Crystal	System	Method	Remark	Transition level above valence band of amorphous InGaZnO4 (0/-1) [eV]
In on Si's site near the interface of amorphous SiO2 on amorphous InGaZnO4	2.1 Å into the amorphous SiO2 from interface 2, at a site bonded to 4 O	HISS	one site in one model; a metastable level in HSE06; includes a wider rearrangement of the stack; not converged with the cell's size; the same calculation in HSE06 missed its lab check	1.28
N on O's site near the interface of amorphous Al2O3 on amorphous InGaZnO4	2.5 Å into the amorphous InGaZnO4 from interface 1	DFT (r2SCAN)	one site in one model; a metastable level in HSE06; the glass itself may hold the carrier; the same calculation in HSE06 missed its lab check	0.66